compound  symmetry  case  theory  D(E) averaged from about 0.4 eV below to about 0.4 eV above E_F [states/eV per atom]
TiNbCN  P-6m2  neutral vacancy on the nitrogen sublattice (next to 5 Ti), 36-atom cell  r²SCAN+SOC  0.454